Computed values

(0001)-oriented wurtzite-type Zn$_{0.67}$Mg$_{0.33}$O between Mo-terminated MoN(0001) electrodes at zero bias, 8 cation planes thick, ordered alloy with zigzag chains of the rarer cation, NiAs-type MoN strained to fit the film, single domain, planes counted from the interface that the polarization points away from / r2SCAN+rVV10 (remark: not checked against measurements; an interface reacted) / N(E$_F$) in cation plane 1: 0.017 per eV per cation / N(E$_F$) in cation plane 2: 0.0026 per eV per cation / N(E$_F$) in cation plane 3: 0.0032 per eV per cation / N(E$_F$) in cation plane 4: 0.0046 per eV per cation / N(E$_F$) in cation plane 5: 0.0066 per eV per cation / N(E$_F$) in cation plane 6: 0.0095 per eV per cation
shorted MFM stack of CoAl(110)/o-ZrO$_2$(001) (Pca21)/CoAl(110), 8 cation planes thick, CsCl-type CoAl strained to fit the film, abrupt single-domain model, polarization counted from cubic fluorite, polarized from bottom to top, with one O moved from the film's outermost layer into the electrode at the bottom interface, one per 80 Å², neutral cell, planes counted from the interface that the polarization points away from / r2SCAN+rVV10 (remark: not checked against measurements; the electrode is strained by up to 6.5%) / N(E$_F$) in cation plane 1: 0.052 per eV per cation / N(E$_F$) in cation plane 2: 0.0032 per eV per cation / N(E$_F$) in cation plane 3: 0.00018 per eV per cation / N(E$_F$) in cation plane 4: 1.5e-05 per eV per cation / N(E$_F$) in cation plane 5: 2.6e-05 per eV per cation / N(E$_F$) in cation plane 6: 0.00038 per eV per cation
HfN/Ga$_{0.67}$Sc$_{0.33}$N/HfN stack in short circuit ((0001)-oriented wurtzite film, Hf-terminated (111) electrodes), 8 cation planes thick, ordered alloy (minority cations in zigzag chains), epitaxially strained rock-salt HfN, single polar domain, cation planes indexed along the polarization direction / r2SCAN+rVV10 (remark: not checked against measurements; an interface reacted) / N(E$_F$) in cation plane 1: 0.32 per eV per cation / N(E$_F$) in cation plane 2: 0.036 per eV per cation / N(E$_F$) in cation plane 3: 0.0041 per eV per cation / N(E$_F$) in cation plane 4: 0.00066 per eV per cation / N(E$_F$) in cation plane 5: 0.0017 per eV per cation / N(E$_F$) in cation plane 6: 0.012 per eV per cation
shorted capacitor of polar (Pca21) Hf0.5Zr0.5O2 (001) on Ti-ended TiN(111) and under Nb-ended NbN(111), 8 cation planes thick, ordered alloy, rock-salt TiN and rock-salt NbN strained to fit the film, abrupt single-domain model, polarization counted from cubic fluorite, polarized toward the top interface, planes counted from the interface that the polarization points away from / r2SCAN+rVV10 (remark: not checked against measurements; an electrode reconstructed) / N(E$_F$) in cation plane 1: 0.21 per eV per cation / N(E$_F$) in cation plane 2: 0.013 per eV per cation / N(E$_F$) in cation plane 3: 0.0020 per eV per cation / N(E$_F$) in cation plane 4: 0.00044 per eV per cation / N(E$_F$) in cation plane 5: 0.0018 per eV per cation / N(E$_F$) in cation plane 6: 0.019 per eV per cation
shorted metal-ferroelectric-metal structure of Pca2_1 HfO$_2$(001) with Ti-terminated TiN(111) as top and bottom electrodes, 8 cation planes thick, rock-salt TiN strained to fit the film, abrupt single-domain model, polarization counted from cubic fluorite, with 1/2 O removed and 1/2 N added for each outermost cation at its top interface, polarized away from the top interface, planes counted from the interface that the polarization points away from / r2SCAN+rVV10 (remark: not checked against measurements) / N(E$_F$) in cation plane 1: 0.089 per eV per cation / N(E$_F$) in cation plane 2: 0.0073 per eV per cation / N(E$_F$) in cation plane 3: 0.00041 per eV per cation / N(E$_F$) in cation plane 4: 3.9e-05 per eV per cation / N(E$_F$) in cation plane 5: 0.00011 per eV per cation / N(E$_F$) in cation plane 6: 0.0014 per eV per cation
shorted MIM capacitor with a wurtzite Al$_{0.67}$Sc$_{0.33}$N(0001) layer and SrIrO$_3$(001) electrodes (IrO$_2$ termination), 8 cation planes thick, ordered alloy with zigzag chains of the rarer cation, cubic perovskite SrIrO3 strained to fit the film, single domain, polarity named as it started, planes counted from the interface that the polarization points away from / r2SCAN+rVV10 (remark: not checked against measurements; the electrode is strained by up to 5.1%; the film didn't stay uniform, so its phase and any polarization are only the starting ones; an electrode reconstructed; an interface reacted) / N(E$_F$) in cation plane 1: 0.018 per eV per cation / N(E$_F$) in cation plane 2: 0.0011 per eV per cation / N(E$_F$) in cation plane 3: 0.00026 per eV per cation / N(E$_F$) in cation plane 4: 3.8e-05 per eV per cation / N(E$_F$) in cation plane 5: 3.7e-05 per eV per cation / N(E$_F$) in cation plane 6: 0.00023 per eV per cation
short-circuited Ru/wz-Al$_{0.86}$B$_{0.14}$N/Ru heterostructure with all layers (0001)-oriented, 8 cation monolayers, minority cation along zigzag chains, hcp Ru adapted to the film's in-plane lattice, single domain, plane 1 at the interface opposite the head of P / r2SCAN+rVV10 (remark: not checked against measurements; an interface reacted) / N(E$_F$) in cation plane 1: 0.0089 per eV per cation / N(E$_F$) in cation plane 2: 0.00081 per eV per cation / N(E$_F$) in cation plane 3: 8.6e-05 per eV per cation / N(E$_F$) in cation plane 4: 1.9e-05 per eV per cation / N(E$_F$) in cation plane 5: 7.3e-05 per eV per cation / N(E$_F$) in cation plane 6: 0.00060 per eV per cation
tetragonal (P4mm) BaTiO$_3$(001) sandwiched between short-circuited Cr(001) electrodes, 16 cation planes thick, ending in TiO2 below and BaO above, bcc Cr strained to fit the film, abrupt single-domain model, polarized away from the top interface, reached by spontaneous reversal from the opposite polarity, planes counted from the interface that the polarization points away from / r2SCAN+rVV10 (remark: not checked against measurements) / N(E$_F$) in cation plane 1: 0.038 per eV per cation / N(E$_F$) in cation plane 2: 0.42 per eV per cation / N(E$_F$) in cation plane 3: 0.0056 per eV per cation / N(E$_F$) in cation plane 4: 0.53 per eV per cation / N(E$_F$) in cation plane 5: 0.0055 per eV per cation / N(E$_F$) in cation plane 6: 0.36 per eV per cation
shorted metal-ferroelectric-metal structure of Pca2_1 Hf$_{0.5}$Zr$_{0.5}$O$_2$(001) with O-terminated IrO$_2$(100) as top and bottom electrodes, 8 cation planes thick, ordered alloy, rutile IrO2 strained to fit the film, abrupt single-domain model, polarization counted from cubic fluorite, with 1/2 N added for each outermost cation at its top interface, polarized away from the top interface, planes counted from the interface that the polarization points away from / r2SCAN+rVV10 (remark: not checked against measurements; an electrode reconstructed) / N(E$_F$) in cation plane 1: 0.040 per eV per cation / N(E$_F$) in cation plane 2: 0.0018 per eV per cation / N(E$_F$) in cation plane 3: 0.00012 per eV per cation / N(E$_F$) in cation plane 4: 9.7e-06 per eV per cation / N(E$_F$) in cation plane 5: 1.3e-05 per eV per cation / N(E$_F$) in cation plane 6: 0.00015 per eV per cation
short-circuited metal-insulator-metal stack (metal: Mo(110), insulator: wurtzite Al$_{0.67}$Sc$_{0.33}$N(0001)), 8 cation planes thick, ordered alloy with zigzag chains of the rarer cation, bcc Mo strained to fit the film, abrupt single-domain model, with W in place of the metal of the electrode's first plane at its top interface, polarized toward the top interface, planes counted from the interface that the polarization points away from / r2SCAN+rVV10 (remark: not checked against measurements) / N(E$_F$) in cation plane 1: 0.035 per eV per cation / N(E$_F$) in cation plane 2: 0.0038 per eV per cation / N(E$_F$) in cation plane 3: 0.00047 per eV per cation / N(E$_F$) in cation plane 4: 7.6e-05 per eV per cation / N(E$_F$) in cation plane 5: 0.00022 per eV per cation / N(E$_F$) in cation plane 6: 0.0010 per eV per cation